{"formula": "strontium iridium copper germanide (Sr2Ir3CuGe4)", "sg": "P-4m2", "xc": "DFT (r2SCAN)", "minimum iridium–germanium bond distance d_min [Å]": 2.50, "minimum copper–germanium bond distance d_min [Å]": 2.51, "minimum strontium–iridium bond distance d_min [Å]": 3.31}
{"formula": "TlTa2S4", "sg": "Imm2", "xc": "DFT (r2SCAN)", "minimum tantalum–sulfur bond distance d_min [Å]": 2.46, "minimum thallium–sulfur bond distance d_min [Å]": 3.14}
{"formula": "Sn2Ca6ON", "sg": "Fm-3m", "xc": "DFT (r2SCAN)", "minimum calcium–nitrogen bond distance d_min [Å]": 2.40, "minimum calcium–oxygen bond distance d_min [Å]": 2.45, "minimum calcium–tin bond distance d_min [Å]": 3.43}
{"formula": "NaMg2Se2O7H", "sg": "Pnma", "xc": "DFT (r2SCAN)", "minimum hydrogen–oxygen bond distance d_min [Å]": 0.96, "minimum selenium–oxygen bond distance d_min [Å]": 1.69, "minimum magnesium–oxygen bond distance d_min [Å]": 2.03, "minimum sodium–oxygen bond distance d_min [Å]": 2.29}
{"formula": "Cu2Au4Zn5", "sg": "P2/m", "xc": "DFT (r2SCAN)", "nearest-neighbour Cu–Cu distance [Å]": 2.44, "minimum copper–zinc bond distance d_min [Å]": 2.48, "minimum gold–zinc bond distance d_min [Å]": 2.63}
{"formula": "scandium silicide (Sc5Si3)", "sg": "I4/mcm", "xc": "DFT (r2SCAN)", "nearest-neighbour Sc–Sc distance [Å]": 2.72, "nearest-neighbour Si–Si distance [Å]": 2.72, "minimum scandium–silicon bond distance d_min [Å]": 2.75}
{"formula": "intermetallic ZrPd6Al", "sg": "P4/mmm", "xc": "DFT (r2SCAN)", "minimum palladium–aluminum bond distance d_min [Å]": 2.73, "nearest-neighbour Pd–Pd distance [Å]": 2.73, "minimum zirconium–palladium bond distance d_min [Å]": 2.80}
{"formula": "calcium rhodium ruthenium oxide (Ca2RhRuO6)", "sg": "P2_1/c", "xc": "DFT (r2SCAN)", "minimum ruthenium–oxygen bond distance d_min [Å]": 1.96, "minimum rhodium–oxygen bond distance d_min [Å]": 2.03, "minimum calcium–oxygen bond distance d_min [Å]": 2.28}